Q: What does PBEsol give for a (001)-oriented Ta2CrSi6 surface in C222 (19.4 Å thick film) (remark: doubtful)?
A: The work function Φ is 3.92 eV.